First-principles data

SevenNet-0+D3(BJ) (machine-learned potential) gives Hf4O4TeS3 (I4mm) (I4mm order with 43% unlike pairs) an E − E(I4mm order, 57% unlike pairs) of 0.000 meV per atom.